Computed values

According to r2SCAN, a Co_Pt center (site 1 of 2) in PtRh2Y (C2/m, no. 12) (1 out of 9) has a ΔE_sub of 1.62 eV. At the SevenNet-l3i5 (machine-learned potential) level, Ag substituting for Sr in rock-salt SrO (Fm-3m) (1 in 16) shows a ΔE_sub of 5.26 eV. According to PBEsol, a Ga_Sn center in Y4CSn2 (I4/mmm, no. 139) (1 out of 10) has a ΔE_sub of 1.11 eV. At the HSE06+D3(BJ) level, a Te_S center (site 2 of 3) in ordered WS1.5Se0.5 (P1, no. 1) (1 out of 18) shows a ΔE_sub of 1.53 eV. At the r2SCAN+SOC level, a Zn_Ga center (site 4 of 5) in Ga5InAs3Sb3 (P1, no. 1) (1 out of 20) (remark: doubtful: it includes the strain energy of another functional's geometry) shows a ΔE_sub of 0.40 eV. According to PBEsol, a Ga_Si center (6-fold site) in Ni12Hf2Si7 (P-3, no. 147) (1 out of 14) has a ΔE_sub of 0.37 eV. According to PBEsol, a Br_Te center in InAgSeTe (R3m, no. 160) (1 out of 7) has a ΔE_sub of -0.59 eV. At the r2SCAN level, a Cd_In center in GaInBAs3 (Imm2, no. 44) (1 out of 5) shows a ΔE_sub of 0.50 eV. At the LDA level, a Bi_Sn center (site 2 of 2) in Sn2TiZrSe8 (P3m1, no. 156) (1 out of 6) (remark: doubtful: it includes the strain energy of another functional's geometry) shows a ΔE_sub of 0.97 eV. At the SevenNet-0 (machine-learned potential) level, a Si_Bi center in BiLuBa2O6 (C2/m, no. 12) (1 out of 4) shows a ΔE_sub of -2.88 eV. According to SG4, a Tl_In center (2-fold site) in In3Ir (P42/mnm, no. 136) (1 out of 24) (remark: doubtful: it includes the strain energy of another functional's geometry) has a ΔE_sub of 0.50 eV. According to PBEsol, Se substituting for I (2-fold site) in Cs2CaI4 (I4/mmm) (1 in 20) (remark: doubtful: the cell's symmetry or starting geometry may have kept it from a lower structure) has a ΔE_sub of 2.51 eV.